Simulation summary

Compound; Case; Functional; Remark; Initial-state average ICOHP of the back bonds to S left unbroken, for surface Mo that gains 2 added Cl neighbors [eV]; Bond-averaged ICOHP for intact back bonds from surface Mo with 2 added Cl to neighboring S, after modification [eV]
monolayer MoS2 with 8.6 S per nm² replaced by Cl; 1.40 nm² cell; r2SCAN+rVV10; "a rebuilt layer, which a real surface needn't reach; from a provisional projection"; -3.46; -3.45